First-principles data

| formula | system | method | remark | stress-form piezoelectric constant (e31) [C/m2] | stress-form piezoelectric constant (e32) [C/m2] | stress-form piezoelectric constant (e15) [C/m2] | stress-form piezoelectric constant (e24) [C/m2] |
|---|---|---|---|---|---|---|---|
| Er-doped polar orthorhombic Hf0.5Zr0.5O2 (Pca2₁) with Er on 12.5% of cation sites and charge-compensating vacancies on 3.12% of O sites | stress-free, one Hf14Zr14Er4O62 SQS, monodomain, 1 = long axis, 3 = polarization direction with fluorite as the nonpolar reference | DFT (r2SCAN) | not checked against measurements | -0.21 | -1.08 | 0.16 | 0.71 |
| Pca2_1 Hf0.5Zr0.5O2:(La,Si) with 12.5% La and 6.25% Si on the cation sublattice and 3.12% charge-compensating V_O on the O sublattice | stress-free, one Hf13Zr13La4Si2O62 SQS, monodomain, 1 = long axis, 3 = polarization direction with fluorite as the nonpolar reference | DFT (LDA) | not checked against measurements | 0.62 | -0.78 | 0.32 | 0.80 |